Simulation summary

At the LDA (VWN) level, substitutional indium on the chromium site in Cu3Au-type CrPt3 (1 in 8) (remark: doubtful) shows a M_tot per cell of 17.94 μ_B.

At the GAM level, Te substituting for Sb in BaMg2Sb2 (C2/c) (1 in 16) shows a highest spin magnetic moment among all atomic sites of 0.019 μ_B.

According to PBEsol, a (001) slab of AuAg (Pmma) (15.0 Å film) has an E_surf of 1.04 J m⁻².

According to SCAN+rVV10, a (100) slab of KNaCdSnS4 (I-4) (10.5 Å film) has an electron affinity (EA) of 3.95 eV.

According to vdW-DF, the neutral strontium self-interstitial in SrPtAl2Si (I4mm) (25-atom cell) has a density of states within about 0.4 eV of the Fermi energy of 0.332 states/eV per atom.

At the r2SCAN level, Zn substituting for Pd (11-fold site) in VPd5As (P4/mmm) (1 in 20) shows a ΔE_sub of 0.62 eV.

At the PBEsol level, a (100) slab of SrPt2GaAl (I-4m2) (4.2 Å film) (remark: doubtful) shows a density of states within about 0.2 eV of the Fermi energy of 0.667 states/eV per atom.

At the vdW-DF-cx level, the neutral niobium self-interstitial in NbWV2S8 (Pmm2) (24-atom cell) shows a density of states within about 0.4 eV of the Fermi energy of 0.318 states/eV per atom, a M_tot per cell of 0.001 μ_B and a highest spin magnetic moment among all atomic sites of 0.002 μ_B.

At the r²SCAN+D3(BJ)-ATM level, substitutional sulfur on the tellurium site in stannite Cu2ZnSiTe4 (1 in 16) shows a ΔE_sub of -0.64 eV.

At the PBEsol level, a neutral vacant germanium site in Sn2GeTe4 (P-1) (35-atom cell) shows a density of states within about 0.4 eV of the Fermi energy of 0.417 states/eV per atom.

At the HSE06 level, substitutional silver on the platinum site in Sr2PtH4 (I4/mmm) (1 in 5) shows a calculated largest E_g near the Fermi energy of 1.555 eV and a calculated E_gap (HOMO-LUMO) of 0.000 eV.

According to r2SCAN, a neutral Si vacancy (next to 2 Ge and 2 Si) in Si4Ge3Sn (Cmm2) (32-atom cell, from the pure elements) has a formation energy E_f of 2.77 eV.

At the r2SCAN level, Fe3Ni20B6 (Fm-3m) shows a density of states within about 0.4 eV of the Fermi energy of 0.685 states/eV per atom, a spin polarisation near the Fermi level of -34.78 % and a highest spin magnetic moment among all atomic sites of 3.439 μ_B.

According to r2SCAN, a neutral vacant gold site (site 2 of 3) in HfAu5 (C2/m) (36-atom cell, Au-rich) has a formation energy E_f of 0.86 eV.

At the r2SCAN level, rock-salt cadmium sulphide (Fm-3m) shows a polycrystalline longitudinal sound velocity of 4.761 km s⁻¹, a transverse acoustic velocity v_T in polycrystalline form of 2.558 km s⁻¹ and a θ_D from the mean sound velocity of 311.9 K. As measured, CdS (hexagonal, P63mc) has a Debye temperature of 215 K. As measured, CdS (hexagonal, class 6mm, P63mc) has a transverse speed of sound of 1800 m/s (piezoelectrically stiffened shear mode v4D). As measured, CdS (wurtzite, P63mc) has a longitudinal speed of sound of 4.24 km/s.

According to LDA, ferroferric oxide (I41/amd) (remark: doubtful: the cells may be in different spin or electronic states, so their differences needn't come from the stated change) has a density of states within about 0.4 eV of the Fermi energy of 1.386 states/eV per atom, a spin polarisation near the Fermi level of -17.08 % and a highest spin magnetic moment among all atomic sites of 3.281 μ_B. Experiment gives Fe3O4 (Fd-3m) an ordered moment of 3.82 μB (single crystal, for Fe, 298 K, A (tetrahedral) site, 1.2% Ti, room temperature uncertain).